Simulation summary

| Crystal | Symmetry | Case | Functional | Remark | Result | lab value |
|---|---|---|---|---|---|---|
| InAl5As5Sb | Cm | - | TASK | - | calculated minimum direct band gap 2.168 eV | - |
| Ti-Mo-Ni-Ag compound TiMoNi4Ag2 | P-4m2 | - | DFT-PBEsol | - | total magnetic moment per atom 0.4 μB/atom | - |
| Ti2BiSb3 | Fmm2 | - | DFT-r2SCAN | - | mean atomic volume 22 A^3/atom | - |
| C6H6BrNO | P21 | - | rVV10 | - | unit-cell edge length b 8.882 angstrom; unit-cell edge length c 9.072 angstrom; ρ_calc 1.993 g/cm³; mean nearest-neighbour (NN) spacing 1.190 angstrom; lattice parameter β (conventional cell) 91.17 degrees | - |
| ZrFeC2 | P4/nmm | - | DFT-PBEsol | - | mean atomic volume 10 A^3/atom | - |
| Y4RuNi3 | I4/mmm | I4/mmm order with 42% unlike pairs | WC | doubtful: it includes the strain energy of another functional's geometry | energy relative to the ordered P4/mmm structure 8.262 meV atom⁻¹ | - |
| Sn3Ge2Si7 | P3m1 | -1% (11-20) biaxial strain | DFT-PBEsol | - | strain energy Es 2.292 meV atom⁻¹; average in-plane stress (tensile positive) -1.437 GPa | - |
| Cu4AlInS6 | Cm | +2% uniaxial strain along [001] | DFT-PBEsol | - | mean atomic volume 19 A^3/atom | - |
| Ru-Ni-Al compound Ru3NiAl4 | Cmmm | - | r²SCAN-L | - | density of electronic states g(E) within roughly 0.2 eV on either side of the Fermi level 0.516 states/eV per atom | - |
| Zr6GeSb2 | P-6 | - | DFT-r2SCAN | - | mean atomic volume 22 A^3/atom | - |
| La6GeTe3S2 | C2/m | under uniaxial strain of +1.2% in the [010] direction | HSE12s+SOC | - | calculated band gap 0.0 eV | - |
| ordered MgS0.25Se0.75 | Pmn21 | - | DFT (LDA) | - | mean atomic volume 25 A^3/atom | - |
| ordered LuTe0.5S0.5 | R-3m | - | DFT-PBEsol | - | density of electronic states g(E) within roughly 0.2 eV on either side of the Fermi level 0.349 states/eV per atom; ⟨vF⟩ 3.954 10⁵ m/s | - |
| MnCoGe | P63/mmc | - | DFT-HSE06 | - | total magnetic moment per atom 1.6 μB/atom | saturation moment per atom = 0.92 μB (Ni2In type, approximate) |
| chalcopyrite CuAlSe2 | - | -1.5% (100) biaxial strain | DFT (LDA) | - | direction-averaged hole mass mh (harmonic mean) 0.356 m₀; strain energy Es 2.521 meV atom⁻¹; average in-plane stress (tensile positive) -1.290 GPa | - |
| strontium calcium ruthenium oxide SrCaRu2O6 | C2/m | - | DFT-PBEsol | - | Debye temperature from elastic wave velocities 556.4 K | - |
| HgAsP | C2 | -3.6% uniaxial strain along [010], other dimensions held | DFT-r2SCAN | - | density of electronic states g(E) within roughly 0.2 eV on either side of the Fermi level 0.288 states/eV per atom | - |
| calcium silver antimonide CaAgSb | Pnma | +0.5% (001) biaxial strain | ωB97X | - | strong optical absorption onset E_onset at 10 μm⁻¹ 5.301 eV; power reflection coefficient at 589 nm 20.37 %; refractive index n (λ = 589 nm) 2.645; extinction coefficient k at 589 nm 0.000; refractive index n (λ = 193 nm) 4.314; extinction coefficient k at 193 nm 1.689 | - |
| Ru-Ir compound Ru5Ir | P4/mmm | - | PBEsol+DMFT | - | highest long-lived on-site d-electron moment in the paramagnetic (PM) phase 0.125 μB; largest unscreened (instantaneous) d-shell local moment 1.591 μB; quasiparticle mass enhancement 1.186 | - |
| Pt-Pd-Cu compound PtPd2Cu9 | I4/mmm | I4/mmm configuration, 56% heteroatomic pairs | DFT-r2SCAN | - | formation energy -0.1 eV per atom | - |
| Cu2Fe2TeO6 | C2/m | - | DFT-HSE06 | - | mean atomic volume 12 A^3/atom | - |
| BaAgBiS3 | P21/m | - | DFT-r2SCAN | - | electron band mass 0.40 m₀ | - |
| sodium actinium iron selenide NaAc2FeSe6 | Fm-3m | - | PBEsol+SOC | - | total magnetic moment per atom 0.2 μB/atom | - |
| FeSnPb | Ima2 | - | mBEEF | - | total magnetic moment per atom 0.7 μB/atom | - |